At the r2SCAN0 level, Ba8ScZr7O24 (Pm-3m) shows a density of 6.15 g/cm³ and an energy above competing phases of 37 meV/atom.